Simulation summary

Li₃Ga₂AlO₆(010) slab (C2/m, #12), 4.3 Å film by PBEsol -> electron affinity 3.3 eV